| Formula | Theory | Remark | Result |
|---|---|---|---|
| the reaction SiH3SiH* → SiH3* + SiH* on Ni/Si-terminated NiSi(111) | rev-vdW-DF2 | the surface itself rearranges | d(Si–Si) at the saddle point for the bond being cleaved 2.51 Å; transition-state imaginary-mode wavenumber with immobile slab atoms, sign dropped 95 cm-1; net atomic Bader charges summed over the adsorbate in the transition state 0.02 e; zero-point energy contribution to the forward activation barrier -0.03 eV |
| reaction SiH3SiHSiH3* → SiH3SiH* + SiH3* on Si/Ti-terminated C54-TiSi2(131) (axes a < b < c) | rev-vdW-DF2 | the saddle has no imaginary mode on a rigid slab; the barrier may be too low, as DFT didn't follow the whole path | d(Si–Si) at the saddle point for the bond being cleaved 2.72 Å; net atomic Bader charges summed over the adsorbate in the transition state -1.06 e; zero-point energy contribution to the forward activation barrier -0.01 eV |